Simulation summary

ordered CaSe$_{0.8}$Te$_{0.2}$ in I4/m by r²SCAN+D3(BJ)-ATM -> mean atomic volume 27.0 Å³/atom
Ag4Au4SeS3 in Cm by GGA-PBEsol -> mean atomic volume 22.3 Å³/atom